DFT results

With DFT-PBEsol, we obtain for the (010) surface plane of MnFeCo2 (space group Immm) (slab thickness = 6.1 Å) an E_vac − E_F of 4.58 eV.